First-principles data

We ran HSE on a Si dangling bond (backed by two Ge and one Si) with added SH near the interface of HfO2/SiO2 on Si0.75Ge0.25(001) strained to Si (0.6 Å into the Si0.75Ge0.25 from interface 4, the lower (001) face of Si0.75Ge0.25 against SiO2) (remark: one site in one model; the site was built around H, so may be tight; a lower structure may be missing; not checked against measurements) and found that its passivation reaction energy (negative if exothermic) exchanging atoms with orthorhombic S8 and H2 molecules (Fermi level at mid-gap of Si0.75Ge0.25) is -0.79 eV and its passivation reaction energy (negative if exothermic) from H2S, releasing 1/2 H2 (Fermi level at mid-gap of Si0.75Ge0.25) is -0.37 eV.